GaCoCr2 in P-3m1, No. 164 (compare: mixture) was studied in PBEsol against the same mixture relaxed again, where its PBEsol energy relative to the mixture of competing phases equals 78 meV/atom.
Al4Pt7Y in I4/mmm, No. 139 (compare: mixture) was studied in PBEsol against the same mixture relaxed again, where its PBEsol energy relative to the mixture of competing phases equals 44 meV/atom.
Within PBEsol against the same mixture relaxed again, NaAlC2O6 in R-3, No. 148 (compare: mixture) is found to have a PBEsol energy relative to the mixture of competing phases of -80 meV/atom.
ZnTc2W3Hf2 in P4/mmm, No. 123 (compare: mixture) was studied in PBEsol against the same mixture relaxed again, where its PBEsol energy relative to the mixture of competing phases equals 74 meV/atom.
TiFeBa3N4 in C2/c, No. 15 (compare: mixture) was studied in PBEsol against the same mixture relaxed again, where its PBEsol energy relative to the mixture of competing phases equals 3 meV/atom.
Os5Re2MoC2 in P-6m2, No. 187 (compare: mixture) was studied in PBEsol against the same mixture relaxed again, where its PBEsol energy relative to the mixture of competing phases equals 52 meV/atom.
Sn5Zn3Ir2 in C2/c, No. 15 (compare: mixture) was studied in PBEsol against the same mixture relaxed again, where its PBEsol energy relative to the mixture of competing phases equals -21 meV/atom.
Within PBEsol against the same mixture relaxed again, SnZrNi2 in Fm-3m, No. 225 (compare: mixture) is found to have a PBEsol energy relative to the mixture of competing phases of 46 meV/atom.
AgZr2B3 in R-3m, No. 166 (compare: mixture) was studied in PBEsol against the same mixture relaxed again, where its PBEsol energy relative to the mixture of competing phases equals 44 meV/atom.
Sm2La3Ca11O14 in P4mm, No. 99 (compare: mixture) was studied in PBEsol against the same mixture relaxed again, where its PBEsol energy relative to the mixture of competing phases equals 12 meV/atom.
Ni3Pt4 in I4/mmm (compare: mixture) was studied in PBEsol against the same mixture relaxed again, where its PBEsol energy relative to the mixture of competing phases equals 0.0 meV/atom.
Pd3CoGe2 in P-62m, No. 189 (compare: mixture) was studied in PBEsol against the same mixture relaxed again, where its PBEsol energy relative to the mixture of competing phases equals 59 meV/atom.
Within PBEsol against the same mixture relaxed again, Os3CuAl6 in P4/mmm (compare: mixture) is found to have a PBEsol energy relative to the mixture of competing phases of 22 meV/atom.
Within PBEsol against the same mixture relaxed again, In3Ir12HfB2 in P-4m2, No. 115 (compare: mixture) is found to have a PBEsol energy relative to the mixture of competing phases of 24 meV/atom.